Computed values

a-Si₃N₄ with 4.3 NH₂/nm² and 4.3 NH/nm², reaction [CHO2]* + MoCl5 → Cl* + [CHO2]MoCl4 at a full inhibitor layer of HCOOH (bound by HCOOH + NH2* → CHO2* + NH3; 4.3 per nm²), 1.16 nm² surface unit cell, gas-phase pressure of 10 Pa by transition-state theory on optB88-vdW//r2SCAN+rVV10 (remark: not checked against measurements; its edge-sharing tetrahedra may be unusually reactive; one patch of a glass that a learned potential made; the slab has a lower form; with estimated vibrations) → log10 of the rate constant of the reaction from the adsorbed state in s⁻¹ (400 °C) -3.5
amorphous MoO₃ with 4.1 OH/nm² (model of the native oxide on Mo), reaction O-H* + Ru(acac)2(CO)2 → O-Ru(acac)(CO)2* + Hacac (Ru(acac)2(CO)2 = bis(acetylacetonato)dicarbonylruthenium), slab cell with a surface area of 1.46 nm² by r2SCAN+rVV10 (remark: this method missed its lab check on barriers; from a constrained structure, not a true saddle; one patch of a glass that a learned potential made) → activation barrier (from the adsorbed state) 0.79 eV, transition-state energy (relative to the separated reactants) -0.46 eV
F-adsorbed InP(110) (θ = 12.2 F/nm², initially adsorbate-free surface), reaction F(g) → F(surface), A = 1.47 nm² per surface cell by HSE06//r2SCAN+rVV10 (remark: r2SCAN+rVV10 missed its lab check on metals; a rebuilt layer, which a real surface needn't reach) → mean reaction energy (from zero up to this coverage) -4.12 eV
amorphous 2:1:2 indium-gallium-zinc oxide, O atom (bonded to 3 In; 3.49 Å from the defect) at an O vacancy holding two H (charge +2; as one H on metal and a hydroxyl; the missing O was bonded to 1 In, 1 Ga and 2 Zn; nearest metals Zn at 1.8 Å, Zn at 2.0 Å, Ga at 2.2 Å, In at 2.9 Å and Zn at 3.3 Å) by HSE06 on r2SCAN geometries (remark: such values missed their lab check; a learned potential made the glass) → quadrupole coupling C_Q of ¹⁷O 4.41 MHz